Al2B2N3As (Pmm2), on the lattice of Al2B2N3P
functional: rev-vdW-DF2
average distance from each atom to its closest neighbor: 1.597 angstrom
average distance from the As site to its 2 nearest neighbors: 1.836 angstrom

Ti₃C₂Ge (P6₃/mmc, #194), +1.6% (0001) biaxial strain, out-of-plane dimension fixed
functional: DFT-PBEsol
average distance from each atom to its closest neighbor: 2.222 angstrom
minimum distance from Ge to its nearest neighbors: 2.756 angstrom
longest Ge bond length in the first coordination shell: 3.116 angstrom